Calculated properties

- NbZrTa2Si2 (space group Fmm2): DFT-PBEsol (remark: without LO-TO splitting) highest Γ-point phonon frequency 418 cm-1
- Rh2Y2Mg (space group #71), 1.5 GPa: DFT-r2SCAN (remark: without LO-TO splitting) highest Γ-point phonon frequency 322 cm-1
- wurtzite AlP, 1.5 GPa: DFT-r2SCAN (remark: without LO-TO splitting) highest Γ-point phonon frequency 448 cm-1
- Li2KF3 (space group #71): DFT (LDA) (remark: without LO-TO splitting) highest Γ-point phonon frequency 519 cm-1
- In2AuPd (space group #123): PET-OMat-S (machine-learned potential) (remark: without LO-TO splitting) highest Γ-point phonon frequency 142 cm-1
- Be2SrN2 (space group #140): DFT-PBEsol (remark: without LO-TO splitting) highest Γ-point phonon frequency 1049 cm-1
- Zn2SrBaSi2 (space group #164): DFT-PBEsol (remark: without LO-TO splitting) highest Γ-point phonon frequency 280 cm-1
- ZrLiRb2OF5 (space group #107): SevenNet-l3i5 (machine-learned potential) (remark: without LO-TO splitting) highest Γ-point phonon frequency 736 cm-1
- IF3 (space group Cmc21), at 2 GPa: PET-MAD-S 1.6+D3(BJ) (machine-learned potential) (remark: doubtful: it relaxed to a cell whose proportions differ from the given one's by over 8%; without LO-TO splitting) highest Γ-point phonon frequency 600 cm-1
- Se2S (space group #5), under biaxial strain of +0.5% in the (010) plane: rVV10 (remark: doubtful: it relaxed to a cell whose proportions differ from the given one's by over 8%; without LO-TO splitting) highest Γ-point phonon frequency 284 cm-1
- Li2TlAsBr6 (space group R-3): DFT-HSE06 (remark: without LO-TO splitting) highest Γ-point phonon frequency 275 cm-1
- GaCuNaBO4 (space group #82): DFT-PBEsol (remark: without LO-TO splitting) highest Γ-point phonon frequency 875 cm-1
- AlGa2ZnBa (space group #119), ε = +2% along [001], all other strain components zero: DFT-HSE06 (remark: without LO-TO splitting) highest Γ-point phonon frequency 242 cm-1
- Ca4GeSe5 (space group I4): DFT-HSE06 (remark: without LO-TO splitting) highest Γ-point phonon frequency 206 cm-1
- ZrScSi4 (space group #216): DFT (LDA) (remark: without LO-TO splitting) highest Γ-point phonon frequency 425 cm-1
- MoHf3 (space group #71): DFT-PBEsol (remark: without LO-TO splitting) highest Γ-point phonon frequency 193 cm-1
- Rh2BaGeAs (space group #107): DFT-PBEsol (remark: without LO-TO splitting) highest Γ-point phonon frequency 265 cm-1
- NaAlS2 (space group C2): DFT-PBEsol (remark: without LO-TO splitting) highest Γ-point phonon frequency 518 cm-1
- InGaAl2Sb4 (space group P-4m2), at 3 GPa: PET-OMAD-S+D3(BJ) (machine-learned potential) (remark: without LO-TO splitting) highest Γ-point phonon frequency 352 cm-1
- AlFeMnMo (space group #99), under biaxial strain of +1.2% in the (100) plane: DFT-HSE06 (remark: without LO-TO splitting) highest Γ-point phonon frequency 380 cm-1
- PtSr2H4 (space group #139): SevenNet-l3i5 (machine-learned potential) (remark: without LO-TO splitting) highest Γ-point phonon frequency 2029 cm-1
- WTi4 (space group C2/m): DFT-HSE06 (remark: without LO-TO splitting) highest Γ-point phonon frequency 248 cm-1
- MgAl2SnO6 (space group P-3m1): r2SCAN+D3(BJ) (remark: without LO-TO splitting) highest Γ-point phonon frequency 986 cm-1
- AuCuIn4 (space group P4/mmm): PET-MAD-S 1.6 (machine-learned potential) (remark: without LO-TO splitting) highest Γ-point phonon frequency 152 cm-1
- NaCsSeF6 (space group #149), under biaxial strain of +2% in the (0001) plane: DFT-r2SCAN (remark: without LO-TO splitting) highest Γ-point phonon frequency 523 cm-1
- AgLiB2S4 (space group #82): DFT-PBEsol (remark: without LO-TO splitting) highest Γ-point phonon frequency 671 cm-1
- ScGeIO6 (space group #149), same cell size and shape as ScPbIO6: WC (remark: without LO-TO splitting) highest Γ-point phonon frequency 549 cm-1
- Sn3GeO8 (space group #148): DFT-PBEsol (remark: without LO-TO splitting) highest Γ-point phonon frequency 664 cm-1
- Ag3SeO4F (space group #215): DFT-r2SCAN (remark: without LO-TO splitting) highest Γ-point phonon frequency 813 cm-1
- Fe2Na2OSe2 (space group #139): DFT-PBEsol (remark: without LO-TO splitting) highest Γ-point phonon frequency 460 cm-1
- CuLi2 (space group #139): DFT-PBEsol (remark: without LO-TO splitting) highest Γ-point phonon frequency 359 cm-1
- In2AlPSb2 (space group Cm): DFT-PBEsol (remark: without LO-TO splitting) highest Γ-point phonon frequency 404 cm-1